1. an extra O atom in amorphous Ir45Ta55, mean over cells, most stable site half filled in equilibrium with ideal triplet O2 gas: RPBE on rescaled r2SCAN geometries (remark: not checked against measurements; a site's energy may be too low, if the glass itself settled; a learned potential made the glass) decimal logarithm of the gas-phase pressure in bar at 25 °C -92.0, decimal logarithm of the gas-phase pressure in bar at 100 °C -71.5, decimal logarithm of the gas-phase pressure in bar at 400 °C -35.5
2. additional Cl atom in a-TaN, energetically preferred site at half saturation, equilibrated with an ideal Cl₂ gas reservoir, averaged over cells: PBEsol on rescaled r2SCAN geometries (remark: not checked against measurements; a most stable site has a host atom moved to another place, and a lower one may have been missed; the glass itself settled at a site, which makes this unsure; a learned potential made the glass) decimal logarithm of the gas-phase pressure in bar at 25 °C -20.2, decimal logarithm of the gas-phase pressure in bar at 100 °C -14.2, decimal logarithm of the gas-phase pressure in bar at 400 °C -3.7
3. additional F atom in a-Ti₃₇Al₂₇C₃₆, energetically preferred site at half saturation, equilibrated with an ideal F₂ gas reservoir, averaged over cells: RPBE on rescaled r2SCAN geometries (remark: not checked against measurements; a cell of the glass isn't fully settled; the glass itself settled at a site, which makes this unsure; a site's energy may be too low, if the glass itself settled; a most stable site has a host atom moved to another place, and a lower one may have been missed; a learned potential made the glass) decimal logarithm of the gas-phase pressure in bar at 25 °C -104.6, decimal logarithm of the gas-phase pressure in bar at 100 °C -81.8, decimal logarithm of the gas-phase pressure in bar at 400 °C -41.6